First-principles data

At the DFT (r2SCAN) level, Ti4Ir2Cu3 in P-3m1 shows a Fermi-level density of states g(E$_F$) in the presence of SOC of 0.42 per eV per atom and a cohesive energy with SOC of 5.24 eV atom⁻¹.

At the DFT (r2SCAN) level, LiN$_4$Nb$_2$Pu in No. 10 shows a Fermi-level density of states g(E$_F$) in the presence of SOC of 0.41 per eV per atom.

At the r2SCAN+rVV10 level, InSb$_3$Sn$_2$ in No. 139 shows a Fermi-level density of states g(E$_F$) in the presence of SOC of 0.52 per eV per atom.

At the DFT (r2SCAN) level, YMg2Au4Zn in R-3m shows a Fermi-level density of states g(E$_F$) in the presence of SOC of 0.42 per eV per atom.

At the r2SCAN+rVV10 level, KSbTl$_2$ in No. 63 shows a Fermi-level density of states g(E$_F$) in the presence of SOC of 0.19 per eV per atom.

According to r2SCAN+rVV10, Te$_5$Y$_6$Zn in No. 12 has a Fermi-level density of states g(E$_F$) in the presence of SOC of 0.36 per eV per atom.

At the DFT (r2SCAN) level, NbNi$_6$Te$_2$ in No. 107 shows a Fermi-level density of states g(E$_F$) in the presence of SOC of 0.54 per eV per atom.

According to DFT (r2SCAN), MnPt6In in P4/mmm has a Fermi-level density of states g(E$_F$) in the presence of SOC of 0.79 per eV per atom.

According to DFT (r2SCAN), Hf$_3$IrNi$_2$ in No. 65 has a Fermi-level density of states g(E$_F$) in the presence of SOC of 0.62 per eV per atom and a cohesive energy with SOC of 6.22 eV atom⁻¹.

At the DFT (r2SCAN) level, Bi$_2$Pd$_5$Sr in No. 71 shows a Fermi-level density of states g(E$_F$) in the presence of SOC of 0.49 per eV per atom.

At the DFT (r2SCAN) level, B$_2$MoTa$_2$ in No. 127 shows a Fermi-level density of states g(E$_F$) in the presence of SOC of 0.20 per eV per atom.

According to r2SCAN+rVV10, La7SbS5 in Cmcm has a Fermi-level density of states g(E$_F$) in the presence of SOC of 0.60 per eV per atom.